{"formula": "CaPdMnGe2", "sg": "I-4m2", "xc": "LDA", "mean density of states in a window of roughly ±0.2 eV centred on EF [states/eV per atom]": 0.668, "spin polarization near the Fermi level [%]": 1.87, "highest spin magnetic moment among all atomic sites [Bohr magnetons]": 2.910}
{"formula": "AgCd2AlTe4", "sg": "I-42m", "case": "Bi substituting for Te, 1 in 16", "xc": "r2SCAN", "a-axis length [Å]": 6.472, "lattice parameter c [Å]": 12.65, "⟨d⟩ from the doped site to its 4 NNs [Å]": 2.828, "ΔV/V (per-atom volumes) [%]": 0.500}
{"formula": "In3Ga5Al2P6As4", "sg": "C2", "xc": "SG4", "formation energy from the elements [eV/atom]": -0.27}
{"formula": "NiZnGeO4", "sg": "Cmcm", "xc": "HSE06", "remark": "not the ground state", "formation energy from the elements [eV/atom]": -1.59}
{"formula": "In6P2AsSb3", "sg": "Pmm2", "case": "neutral indium interstitial, 24-atom supercell", "xc": "r2SCAN", "largest host-atom relaxation distance [Å]": 1.928}
{"formula": "CsRbC2O2", "sg": "Cmcm", "xc": "MACE-MPA-0 (machine-learned potential)", "volume [A^3/atom]": 21.0}
{"formula": "SrMnSb2", "sg": "P4/nmm", "case": "(101) slab, thickness t = 12.2 Å", "xc": "HSEsol", "remark": "not the ground state", "calculated bandgap energy [eV]": 0.00}
{"formula": "Mg3CdZn4O8", "sg": "C2", "xc": "r2SCAN+D3(BJ)-ATM", "formation energy from the elements [eV/atom]": -2.02}
{"formula": "InBiS2", "sg": "Cm", "xc": "r2SCAN+rVV10+SOC", "volume [A^3/atom]": 26.4}
{"formula": "monoclinic tungsten diphosphide", "case": "vanadium at the tungsten position, on 1 of 12 sublattice sites", "xc": "r2SCAN+SOC", "remark": "doubtful: it includes the strain energy of another functional's geometry", "substitutional energy [eV]": -0.95}
{"formula": "V2CuGa", "sg": "P21/m", "xc": "PBEsol", "remark": "without LO-TO splitting", "highest Γ-point phonon frequency [cm^-1]": 318}
{"formula": "Nb2Fe", "sg": "I4/mcm", "xc": "PET-OMat-S (machine-learned potential)", "formation energy from the elements [eV/atom]": -0.03}
{"formula": "Y5SiTe5", "sg": "C2/m", "xc": "HSE06", "calculated bandgap energy [eV]": 0.00}
{"formula": "CsAuCdSe2", "sg": "C2/m", "case": "neutral missing gold atom, supercell size: 30 atoms, reference: pure elements", "xc": "r2SCAN", "formation enthalpy [eV]": 1.42}
{"formula": "Hf2TaSnS8", "sg": "P3m1", "case": "La substituting for Hf (site 2 of 2), 1 in 8", "xc": "HSE06+D3(BJ)", "mean density of states in a window of roughly ±0.4 eV centred on EF [states/eV per atom]": 0.209}
{"formula": "Nb6WIr", "sg": "Amm2", "xc": "r2SCAN+SOC", "mean density of states in a window of roughly ±0.4 eV centred on EF [states/eV per atom]": 0.681}